compound, system, theory, remark, thermodynamic charge-state transition energy (+1/0) measured from the valence band top of amorphous Si₃N₄ [eV], thermodynamic charge-state transition energy (0/-1) measured from the valence band top of amorphous Si₃N₄ [eV]
N vacancy close to the interface between SiO₂ and the underlying Si₃N₄, "3-coordinated site (all Si) in amorphous Si₃N₄, 1.8 Å away from interface 1", TASK, one site in one model; a metastable level in HSE06; the defect moves or rebonds away from this site; the same calculation in HSE06 missed its lab check, 2.10, 1.68